crystal, space group, case, theory, result
vanadium tungsten oxide VWO₄, "Cmmm, No. 65", "(110) surface, terminated by a half layer of V over O", r2SCAN, atom-projected moment m of the V atoms closest to the surface 1.22 μB
LaMnSbO6, P312, "(0001) surface, ending in half a plane of La over 3 O", r2SCAN+U, atom-projected moment m of the Mn atoms closest to the surface 2.56 μB
δ-VN (111), -, terminated by a half layer of V over N, r2SCAN, atom-projected moment m of the V atoms closest to the surface 0.97 μB
scandium iron zinc carbide Sc₂FeZnC, "P4/mmm, No. 123", "(001) surface, terminated by a half layer of FeZn over Sc₂C", r2SCAN, atom-projected moment m of the Fe atoms closest to the surface 2.44 μB